| Compound | Symmetry | Case | Theory | Remark | Result |
|---|---|---|---|---|---|
| alpha-quartz SiO2 | P3_221 | Pd_Si center, global-minimum configuration found for each charge state | r2SCAN | the spin is unsure; the supercell may bias an open shell's anisotropy; not checked against measurements | strain derivative of the formation energy in charge state 0 under tensile biaxial strain in the (001) plane 31 meV/%; strain derivative of the defect formation energy for uniaxial stress along [100] (tensile strain positive), charge state 0, minimum over defect orientations -22 meV/%; highest slope of formation energy vs. tensile strain among defect orientations, uniaxial stress along [100], charge 0 32 meV/% |
| a free-standing (-101) film of 6 cation layers cut from monoclinic (P21/c) Hf0.5Zr0.5O2 | - | Hf and Zr in alternate planes, bare | r2SCAN+rVV10 | this method missed its lab check | percentage change from bulk in the separation of cation layers 1 and 2 (labelled from the surface inwards, mean of upper and lower faces) -12.4 %; percentage change from bulk in the separation of cation layers 2 and 3 (labelled from the surface inwards, mean of upper and lower faces) -8.1 %; percentage change from bulk in the separation of cation layers 3 and 4 (labelled from the surface inwards, mean of upper and lower faces) 3.5 % |
| corundum (Al2O3) | - | Fe_i center, charge -1, spin 1/2, about C1 symmetry, nucleus: O with 3 Al at 1.73 to 1.87 Å, 2.77 Å from the atom with the most spin | r2SCAN on HSE06 geometries | this charge is never the stable one; in a test radical the isotropic part was over 25% off the all-electron value | Fermi contact hyperfine coupling a_iso of ¹⁷O 50.9 MHz; anisotropic part b of the ¹⁷O hyperfine interaction (A∥ = a_iso + 2b) 3.19 MHz |
| amorphous In-Ga-Zn oxide (In:Ga:Zn = 2:1:1) | - | Ga atom (bonded to 4 O at 1.83 to 1.89 Å) (the 2nd highest in coupling of 3 such), defect-free, quenched sample 6 | r2SCAN | such values missed their lab check; a learned potential made the glass | ⁷¹Ga QCC (C_Q) 15.7 MHz; asymmetry η_Q of the quadrupole coupling tensor 0.41 |
| interstitial O2 in amorphous In-Zn-O (In:Zn = 1:3) | - | at a site beside a void where it rests at charge 0 as a triplet O2 molecule, with O bonded to Zn at 2.36 Å, and O bonded to Zn at 2.31 Å | HSE06 (relaxed in HSE06) | a learned potential made the glass; not checked against measurements, and a related check on crystals missed; one site in one model; includes a lasting rearrangement of the glass | effective correlation energy U 0.42 eV |
| amorphous InGaZnO4 (a-InGaZnO4) | - | In atom (neighbours O at 2.10, 2.10, 2.12, 2.21, 2.29 and 2.40 Å; nearest metal Ga at 2.90 Å), pristine, quenched model 5 | r2SCAN | not checked against measurements; a learned potential made the glass | initial-state ΔBE(In 1s) vs. the In mean in the defect-free film 0.02 eV |
| third saddle point on the path by which H3PO4 cleaves the Si–N bond of the silicon nitride model compound Si(NH2)3-NHSiH3 in water | - | 3 further explicit waters, etchant at 1 mol/L, associative path; at this point: 2 H transfers | ωB97M-V/SMD//B3LYP-D4 | - | Wiberg bond index of the Si–N bond to the leaving group 0.60; IAO net charge q(Si) of the central atom 1.75 e; intrinsic atomic orbital (IAO) charge of the departing nitrogen -1.06 e |
| BN | F-43m | F on N's site, charge +2, no free-carrier scattering, 1e20 defects/cm³ | r2SCAN + T-matrix and Boltzmann transport | this method missed its lab check on dopants that give free carriers | average phonon-defect relaxation rate 1/τ at 3 THz, mass mismatch only 0.0036 ns⁻¹; average phonon-defect relaxation rate 1/τ at 4 THz, mass mismatch only 0.012 ns⁻¹; average phonon-defect relaxation rate 1/τ at 6 THz, mass mismatch only 0.065 ns⁻¹; average phonon-defect relaxation rate 1/τ at 8 THz, mass mismatch only 0.23 ns⁻¹; average phonon-defect relaxation rate 1/τ at 12 THz, mass mismatch only 1.8 ns⁻¹; average phonon-defect relaxation rate 1/τ at 16 THz, mass mismatch only 9.0 ns⁻¹ |
| gas-phase reaction GaHF2 → GaHF + F | - | - | PBE0-D3(BJ) | - | Ga-L bond length in the reactant (L = leaving ligand, bound through F) 1.732 Å; summed Wiberg-Mayer bond order to the departing ligand 0.72; relaxed force constant of the breaking bond 433 N/m; atoms-in-molecules (AIM) charge on the leaving ligand in the reactant -0.72 e; D_e to unrelaxed fragments 531 kJ/mol |
| gas-phase reaction BCl2(OMe) → BHCl2 + HCHO | - | - | PBE0-D3(BJ) | not checked against measurements | reaction enthalpy at 298 K 231.7 kJ/mol; ΔS of reaction at T = 298 K and p = 1 bar 153 J/(mol K) |
| M-phase (P21/c) HfO2 (111) film with 5 layers of metal ions and vacuum on both sides | - | surface cell: 1 × 2, adsorbates: none | r2SCAN+rVV10 | not checked against measurements; the k-mesh can miss a band edge | ionization energy averaged over both surfaces 7.18 eV; electron affinity averaged over both surfaces 2.63 eV; theoretical band gap (counting any surface states) 4.54 eV |
| GaP | F-43m | Sc substituting for Ga at an intrinsic stacking fault (ISF) on (111), charge state 0 | r2SCAN (VASP) | not checked against measurements | ΔE_seg (site adjacent to the fault plane, nearest position, negative = segregation favored) -0.115 eV; change in the fault energy per 1% of sites (of the Ga sites, estimated for a dilute random solution) -2.2 mJ/m² |
| TiSi | Pnma | F trapped at a vacancy of Ti, F next to 3 Ti and 3 Si | r2SCAN | not checked against measurements | binding energy E_b between the vacancy and the F interstitial (zero-point vibrations omitted, positive if binding is favourable) 1.44 eV; binding energy E_b between the vacancy and the F interstitial (zero-point vibrations included, positive if binding is favourable) 1.46 eV |
| O interstitial in an amorphous Ta2O5 stack between TiN(001) electrodes with 5.2 nm⁻² excess O | - | separation of 1.8 Å from the electrode's top atomic plane facing interface 1, areal concentration 8.6×10¹³ cm⁻² | r2SCAN | one site in one model; includes a wider rearrangement of the stack; not checked against measurements | defect formation energy, E_F set by the metal electrode, μ from the total energy of the O2 molecule -1.50 eV |
| a-InGaZnO (In:Ga:Zn = 3:1:2) | - | O atom (bonded to 3 In and 1 Zn at 1.97 to 2.35 Å), pristine, quenched model 5 | r2SCAN with semicore states | such values missed their lab check; a learned potential made the glass | NQCC C_Q for ¹⁷O -1.30 MHz |
| TaN/Zn0.67Mg0.33O/TaN stack in short circuit ((0001)-oriented wurtzite film, N-terminated (111) electrodes) | - | t_FE = 8 cation layers, ordered alloy (minority-cation zigzag chains), B1-TaN strained to match the FE, single domain, abrupt electrode/FE interfaces | HSE06 band edges on the r2SCAN+rVV10 line-up | this method missed its lab check; an electrode reconstructed; sensitive to the k-mesh; carriers spilled into the film in r2SCAN+rVV10, so barriers and fields reflect a pinned band edge, not the interface | electron injection barrier at the electrode from which the polarization points away -0.23 eV; n-type SBH (polarization into the interface) 0.36 eV; Schottky barrier for holes Φ_Bp (P away from the contact) 3.69 eV; p-type SBH (polarization into the interface) 3.10 eV |
| gaseous acac | - | name: the neutral radical of the acetylacetonato ligand | r2SCAN-D4//ωB97X-D3(BJ) | not checked against measurements | vertical IP 9.04 eV; AIE (cation rearranges) 8.42 eV; E(neutral) − E(anion) with both at the neutral equilibrium geometry 2.44 eV; anion vertical electron detachment energy (VEDE) 2.92 eV |
| gaseous FeH(CO) | - | name: carbonylhydridoiron | binary-encounter-Bethe (BEB) theory on Hartree-Fock orbitals with an ωB97M-V threshold | not checked against measurements; Hartree-Fock's electronic state may differ from DFT's | electron-impact total ionization cross section (TICS) at 70 eV 6.18 Å²; electron-impact total ionization cross section (TICS) at 100 eV 6.22 Å²; electron-impact total ionization cross section (TICS) at 200 eV 5.34 Å²; electron-impact total ionization cross section (TICS) at 500 eV 3.43 Å²; electron-impact total ionization cross section (TICS) at 1000 eV 2.17 Å² |
| unmodified Cu2O (111) surface | - | ordered monolayer of the phosphonic acid C4H11O3P (R-PO(OH)2 → RPO3H* + H*, R = butyl, H* on a surface anion), areal density 3.23 nm⁻², 1-molecule supercell | rev-vdW-DF2 | this kind of calculation missed its lab check; such tilts were far too large; a non-stoichiometric surface may be more stable; includes a rearrangement of the surface | chain tilt with respect to the substrate normal 57 degrees |
| pristine cobalt (0001) substrate | - | surface Co atom (bonded to H and 9 Co; level with the adsorbate-free surface's top heavy atom; one of 2 alike) beside reacted SiHMe3 (split into C3H9Si (on Co) and H (on Co)), adsorbed at a surface density of 1.19 × 10¹⁴ per cm² | PBEsol ΔSCF on r2SCAN+rVV10 geometries | its lab check passed, but had no case like this; its calibration, in a metal, may not carry over; other products may be lower; about the mean of a spin-split line | binding energy E_b of the cobalt 2p3/2 level with respect to the Fermi energy after calibration to one experimental line 778.18 eV |
| shorted FeCAP made of (001)-oriented Pca21 Hf0.5Zr0.5O2 and (111)-oriented, titanium-terminated TiN electrodes | - | 8 cation planes thick, ordered alloy, rock-salt TiN strained to fit the film, abrupt single-domain model, polarization counted from cubic fluorite, with 1 O added for each outermost cation at its top interface, at the bottom electrode | PBEsol on r2SCAN+rVV10 geometries | the same calculation in r2SCAN+rVV10 missed its lab check; a band edge is near the Fermi level in r2SCAN+rVV10, so carriers may spill into the film; includes any change in the interface's bonding | switching-induced shift of the electron injection barrier (P away from minus toward the electrode) 0.35 eV |
| one Rh atom on free-standing monolayer graphene with three missing atoms forming a trivacancy | - | - | rev-vdW-DF2 on r2SCAN+rVV10 geometries | the same calculation in r2SCAN+rVV10 missed its lab check | binding energy at the most stable site, relative to the free atom (positive = bound) 7.69 eV; energy at the most stable site relative to an adatom on the pristine sheet -5.92 eV |
| MoOF2 adsorbed on the Mo (110) facet | - | - | detailed balance with unit sticking on r2SCAN+rVV10//rev-vdW-DF2 | the same calculation in rev-vdW-DF2 missed its lab check on binding energies; some starts fell apart, so it may be short-lived | log10 k_des(200 °C) in s⁻¹ -30.2; log10 k_des(300 °C) in s⁻¹ -21.8; log10 k_des(400 °C) in s⁻¹ -15.9 |
| NbSe3 | P2_1/m | crystal structure from r2SCAN, cell edges b, a, c in order of increasing length | LAK | without dispersion, so weakly bound layers or chains may lie too far apart | ⟨v_F⟩ 4.17 ×10⁵ m/s |
| amorphous HfO2 on amorphous In2O3 | - | In atom (bonded to 6 O at 2.11 to 2.26 Å; 0.3 Å into the amorphous HfO2 from the interface) in a stack | PBEsol ΔSCF on HSE06 geometries | atoms' shifts narrowly missed their lab check; one small model of the interface; includes this model's interface dipole | indium 3d binding energy minus its average over the interior of the amorphous In2O3 layer 0.16 eV; initial-state component of the indium 3d chemical shift from the mean peak position inside the amorphous In2O3 0.14 eV; screening contribution to the In 3d binding energy shift relative to the average in the amorphous In2O3 interior 0.02 eV |
| aqueous cleavage of the B-N bond of B(OH)2-NHBH2 (a cluster model of boron nitride) by acid hydrolysis with H3O⁺ | - | 3 additional explicit water molecules, 1 M etchant, associative mechanism | PBE0-D3(BJ)/SMD//B3LYP-D4 | this method missed its lab check; in ωB97M-V/SMD it lies below a neighboring minimum, so is no barrier from that side; probably too high, as the hydronium must stay beside the bond | Gibbs energy of the third activated complex (breaking of the B-N bond and transfer of H) minus that of the separated reactants at 25 °C 68.9 kJ/mol |
| two-atom system of uncharged F and Tc in free space | - | lowest state found, impact parameter b = 0, vs. E_cm | scalar-relativistic Hartree-Fock | not checked against measurements | minimum approach distance at an energy of 1000 eV 0.4588 Å; minimum approach distance at an energy of 3000 eV 0.2997 Å |
| NH3 adsorbed on bare θ-TaN(0001), ending in Ta | - | coverage 1.12 per nm², intact | vdW-DF2 | the surface is metastable, as it has a lower form | shortest N_ads–Ta_surf bond distance 2.36 Å |
| monoclinic Ga2O3 | - | nearest-neighbor Mg_Ga–H_i pair, charge +1, spin 1/2, on the Ga site with 6 O at a mean 2.00 Å, about C1 symmetry, nucleus: O with 3 Ga at 1.85 to 1.93 Å, 2.77 Å from the atom with the most spin | HSE06 | - | ¹⁷O HFC principal value A_ii (lowest in magnitude) 1.11 MHz; oxygen-17 hyperfine interaction tensor eigenvalue with the middle absolute value 1.26 MHz; ¹⁷O HFC principal value A_ii (greatest in magnitude) -15.3 MHz; core spin-polarisation contribution to A_iso(¹⁷O) 4.28 MHz |
| dissociative electron ionisation of an isolated ReO3Br molecule into ReO3⁺, atomic bromine and 2 outgoing electrons | - | - | PBE0-D3(BJ)//ωB97X-D3(BJ) | not checked against measurements | thermochemical threshold at 0 K 14.24 eV |
| the aqueous cleavage of the Ge-Si bond of Ge(SiH3)(OH)2-SiH3 (a cluster model of SiGe) by HCl | - | 3 further explicit waters, etchant at 1 mol/L, its parts already together, direct path with no adduct | PBE0-D3(BJ)/SMD//B3LYP-D4 | this method missed its lab check; the change with temperature is unreliable; ωB97M-V's barriers for Ge and SiGe are far above those from measured etch rates | log₁₀(k_TST/s⁻¹) per bond (80 °C, [preassociated etchant] = 1 M) -9.0 |
| a-InGaZnO (In:Ga:Zn = 1:3:6) | - | O atom (bonded to 1 Ga and 3 Zn; 3.95 Å from the defect) at an O vacancy holding one H (charge -1; as H on metal; the missing O was bonded to 2 Ga and 2 Zn; nearest metals Ga at 1.3 Å, Zn at 1.8 Å, Zn at 2.0 Å, Zn at 3.1 Å and Ga at 3.6 Å) | LAK on r2SCAN geometries | such values missed their lab check; a learned potential made the glass; metals trap two of the electrons, and in HSE06 such forms are almost never as stable as charge +1; includes a lasting rearrangement of the glass | NQCC C_Q for ¹⁷O -2.47 MHz |